First-principles data

## reaction C2* → 2 C* on Al/Cu-terminated θ-CuAl2(101)
rev-vdW-DF2 results
remark: the surface itself rearranges
TS bond distance of the cleaving C–C bond: 2.15 Å
TS imaginary mode frequency with a frozen slab (absolute value): 118 cm^-1
q<sub>ads</sub>(TS), net Bader charge: -4.21 e
change in forward activation energy on including zero-point energy: -0.05 eV

## the reaction C2H2* → 2 CH* on Rh(100)
rev-vdW-DF2 results
TS bond distance of the cleaving C–C bond: 1.89 Å
TS imaginary mode frequency with a frozen slab (absolute value): 399 cm^-1
q<sub>ads</sub>(TS), net Bader charge: -0.51 e
change in forward activation energy on including zero-point energy: -0.07 eV

## dissociation step *CHCCHCHCCH<sub>2</sub>C → *CHCCHCHC + *CH<sub>2</sub>C on the (100) facet of Ir
rev-vdW-DF2 results
TS bond distance of the cleaving C–C bond: 2.50 Å
TS imaginary mode frequency with a frozen slab (absolute value): 232 cm^-1
q<sub>ads</sub>(TS), net Bader charge: -0.87 e
change in forward activation energy on including zero-point energy: -0.12 eV

## the reaction CH3CCHC(CH2)O* → CH2C(O)CHC* + CH3* on Al-terminated Ni2Al3(10-11)
rev-vdW-DF2 results
TS bond distance of the cleaving C–C bond: 2.12 Å
TS imaginary mode frequency with a frozen slab (absolute value): 522 cm^-1
q<sub>ads</sub>(TS), net Bader charge: -3.42 e
change in forward activation energy on including zero-point energy: -0.09 eV